At the r2SCAN level, Ba2Pt4InGa3 [P-4m2] shows a magnitude of the In quadrupole coupling constant of 13.0 MHz and a maximum indium nuclear quadrupole resonance (NQR) frequency of 2.17 MHz.